First-principles data

With r2SCAN+rVV10, we obtain for the point defect Se_{Te} (site 1 of 4) in NbWMo2Te8 [P-6m2] (sublattice concentration 1/32) (remark: doubtful: the cells may differ in a second way, such as a distortion that only some of them made, so their differences needn't come from the stated change) a DOS within ~0.4 eV of EF of 0.305 states/eV per atom.